Simulation summary

We ran LC-ωPBE on a Si dangling bond backed by two C and one O near the interface of SiO2 on the (001) face of 3C-SiC (0.8 Å into the 3C-SiC from interface 1, total charge 0, reaction: Si• + H2 → Si-H + H) (remark: one path at one site in one model; may include a change elsewhere in the stack; the same calculation in HSE06 missed its lab check) and found that its E_TS − E(DB⁰) − E(H2, gas) is 1.58 eV and its reaction energy from isolated reactants to isolated products is 0.99 eV.